Task: estimate the r²SCAN result for Cu$_2$FeHf (space group #160) (remark: the magnetic order is undecided).
Answer: net spin moment 0.00 μB per atom

Q: What does r²SCAN give for Rh$_2$Mg$_3$H$_{12}$ (space group #201)?
A: The net spin moment is 0.00 μB per atom.

Task: estimate the r²SCAN result for BeCdO$_2$ (space group #92).
Answer: cell volume per atom 10.7 Å^3/atom

Q: What does r2SCAN+rVV10 give for WRuO$_4$N (space group #2)?
A: The net spin moment is 0.00 μB per atom.